DFT results

4H-SiC, Cl–Ti defect pair (Cl$_{\mathrm{C}}$–Ti$_{\mathrm{Si}}$), 4H polytype, charge +2, spin 1/2, on the quasi-cubic site of C and the quasi-cubic site of Si, about Cs symmetry, nucleus: Si with 4 C at 1.82 to 1.91 Å, 3.23 Å from the atom with the most spin, mean of 2 alike by PBEsol on HSE06 geometries => integrated spin magnetization in the atom's Voronoi volume 0.007 electrons
Ag (#225), free-standing (111) slab, 0.71 nm thick,, slab of 3 atomic layers, ordered O adlayer (6.9 atoms/nm²) on the top surface by r2SCAN (remark: magnetic here, unlike the bulk, perhaps spuriously) => vertical distance of oxygen above the slab's uppermost atom 1.14 angstrom, shortest O(ads)–Ag interatomic distance 2.10 angstrom